Simulation summary

| crystal | symmetry | system | theory | remark | isotropic ²⁷Al hyperfine coupling a [MHz] | axial ²⁷Al hyperfine coupling b (A∥ = a + 2b) [MHz] |
|---|---|---|---|---|---|---|
| wurtzite AlN | P6_3mc, No. 186 | O_{N}-Ge_{Al} associate, charge +1, spin 1/2, about Cs symmetry, nucleus: Al with 4 N at 1.87 to 1.90 Å, 6.31 Å from the atom with the most spin, mean of 2 alike | DD-PBE0 on HSE06 geometries | this charge is never the stable one; rough, as it's sensitive to the k-mesh; the isotropic part lacks core polarization | 6.23 | -0.15 |